According to r2SCAN+rVV10, rutile RuO₂(100) on trigonal GeO₂(101̄1) has a minimum distance across the interface d_min of 1.79 angstrom.